DFT results

| Compound | Symmetry | Case | Method | Isomer shift δ at the Gd site referred to a source embedded in SmPd<sub>3</sub> [mm/s] | Quadrupole coupling eQV_zz at the Gd site [mm/s] | V<sub>zz</sub>(Gd) [×10²¹ V/m²] | Asymmetry parameter of the electric field gradient at Gd |
|---|---|---|---|---|---|---|---|
| B<sub>2</sub>GdIr<sub>2</sub> | Fddd, #70 | 155Gd Mössbauer parameters | r²SCAN | 0.50 | 7.70 | 17.5 | 0.08 |